Computed values

We ran r2SCAN on Mg2Rh5GeB2 [P4/mbm, no. 127] (elements: Mg and Rh) and found that its formation energy E_f of the most favorable Mg–Rh swap defect is 3.54 eV.